{"formula": "aluminium nitride (AlN)", "case": "substitutional B on the Al site neighboring substitutional B on the Al site, charge -1, spin 1/2, about C1 symmetry, nucleus: N with 1 B at 1.58 Å and 3 Al at 1.91 to 1.92 Å, 1.58 Å from the atom with the most spin", "xc": "r2SCAN on HSE06 geometries", "remark": "this charge is never the stable one", "e²Qq/h (¹⁴N) [MHz]": 1.43, "integrated spin magnetization in the atom's Voronoi volume [electrons]": 0.045}
{"formula": "gallium mononitride (GaN)", "case": "substitutional Cd on the Ga site neighboring substitutional Mg on the Ga site, charge 0, spin 1, about Cs symmetry, nucleus: N with 2 Ga at 1.92 Å, 1 Mg at 2.06 Å and 1 Cd at 2.21 Å, with the most spin", "xc": "r2SCAN on HSE06 geometries", "e²Qq/h (¹⁴N) [MHz]": 3.49, "integrated spin magnetization in the atom's Voronoi volume [electrons]": 0.546}
{"formula": "h-boron nitride", "case": "B-on-N antisite defect, at the measured lattice, charge +1, spin 1/2, about C1 symmetry, nucleus: N with 3 B at 1.44 to 1.47 Å, 2.81 Å from the atom with the most spin", "xc": "r2SCAN on HSE06 geometries", "remark": "the state is in doubt", "e²Qq/h (¹⁴N) [MHz]": -0.41, "integrated spin magnetization in the atom's Voronoi volume [electrons]": 0.037}